Computed values

At the DFT-HSE06 level, CsHI<sub>2</sub> in No. 140 (-1% uniaxial strain along [100]) shows a volume of 44.0 Å³ per atom.

According to DFT-PBEsol, ZnNiO<sub>2</sub> in No. 47 has a volume of 9.2 Å³ per atom.